First-principles data

Q: What does hybrid DFT (HSE06) give for substitutional Mo on the Al site in ordered Ga<sub>0.125</sub>Al<sub>0.875</sub>N in No. 8 (ordered alloy, Wyckoff position 4b, coordinated by 4 N at an average distance of 1.89 Å)?
A: The highest stable charge is 3 e.

Q: What does r2SCAN+rVV10//PBE0-D3(BJ) give for the gas-phase reaction Al(C2H5)2(MeCp) → Al(C2H5)(MeCp) + C2H5 (remark: not checked against measurements)?
A: The reaction enthalpy at 298 K is 268.2 kJ/mol.

Task: estimate the rev-vdW-DF2//r2SCAN+rVV10 result for the reaction In(CH3)3* → In vacancy + In(CH3)3(g) at a top In atom (originally bonded to 3 O and 3 F) on fluorinated bixbyite In2O3(111), with 3.4 F per nm² (1.78 nm² cell) (remark: not checked against measurements; a state may be metastable).
Answer: desorption energy of the etch product 1.29 eV

Q: What does DFT (r2SCAN) give for an O atom (bonded to 2 In and 2 Zn; 3.47 Å from the defect) at an O vacancy (charge +2; the missing O was bonded to 2 Ga and 1 Zn; nearest metals Ga at 1.9 Å, Zn at 1.9 Å, Ga at 2.0 Å, Zn at 3.2 Å and Zn at 3.3 Å) in amorphous InGaZnO4 (cooled at 3 K/ps) (remark: such values missed their lab check; a learned potential made the glass)?
A: The quadrupole coupling C_Q of ¹⁷O is -2.39 MHz and the field-gradient asymmetry η is 0.31.